Computed values

YGaGe in P2/c, no. 13, superlattice, 2/2 stacking; DFT-r2SCAN; volume: 21.9 Å^3/atom
Co4Rh in I4/m, no. 87; PET-OMat-S (machine-learned potential); volume: 11.7 Å^3/atom